Calculated properties

We ran PBEsol+DMFT at 600 K with a fixed double counting, paramagnetic on L21 Co2MnAl and found that its paramagnet's gap by DMFT is 0.0 eV, its largest instantaneous local moment along one axis by DMFT is 3.46 μB and its paramagnet's largest lasting local moment along one axis by DMFT is 3.23 μB.
When Er3Co2Ge4 (C2/m) is calculated with r2SCAN+DMFT at 600 K with a fixed double counting, paramagnetic (remark: 4f levels left out; 4f moments left out), the paramagnet's gap by DMFT is 0.0 eV, the mass enhancement by DMFT is 1.25, the instantaneous local moment by DMFT is 1.419 μB and the lasting local moment by DMFT is 0.24 μB.
We ran PBEsol+DMFT at 600 K with U = 3.5 eV and J = 0.49 eV, paramagnetic on ZrMo3N4 (Pm-3m) (u: 3.5, j: 0.49, double counting: following, bands: pbesol, kelvin: 600) and found that its paramagnet's gap by DMFT is 0.0 eV, its mass enhancement by DMFT is 1.24, its electronic heat capacity coefficient γ by DMFT, per formula unit is 16.7 mJ/(mol K²), its paramagnet's largest lasting local moment along one axis by DMFT is 0.27 μB and its largest instantaneous local moment along one axis by DMFT is 1.702 μB.
When Fe5Ni2 (I4/mmm) (double counting: fixed, bands: pbesol, kelvin: 600) is calculated with PBEsol+DMFT at 600 K with a fixed double counting, paramagnetic, the paramagnet's gap by DMFT is 0.0 eV, the paramagnet's largest lasting local moment along one axis by DMFT is 1.96 μB and the largest instantaneous local moment along one axis by DMFT is 2.47 μB.
When FeNi4Zn3 (P4/mmm) is calculated with PBEsol+DMFT at 600 K with a fixed double counting, paramagnetic, the paramagnet's gap by DMFT is 0.0 eV, the largest instantaneous local moment along one axis by DMFT is 2.68 μB and the paramagnet's largest lasting local moment along one axis by DMFT is 2.41 μB.
We ran r2SCAN+DMFT at 600 K with a fixed double counting, paramagnetic on Pr2CoC (Cmcm) (double counting: fixed, bands: r2scan, kelvin: 600) (remark: 4f levels left out; 4f moments left out) and found that its paramagnet's gap by DMFT is 0.0 eV, its lasting local moment by DMFT is 0.48 μB and its instantaneous local moment by DMFT is 1.467 μB.
We ran r2SCAN+DMFT at 600 K with a fixed double counting, paramagnetic on NbFeB (P-62m) and found that its paramagnet's gap by DMFT is 0.0 eV, its largest instantaneous local moment along one axis by DMFT is 1.75 μB and its paramagnet's largest lasting local moment along one axis by DMFT is 0.43 μB.
When YZrFe4 (F-43m) is calculated with r2SCAN+DMFT at 600 K with a fixed double counting, paramagnetic, the paramagnet's gap by DMFT is 0.0 eV.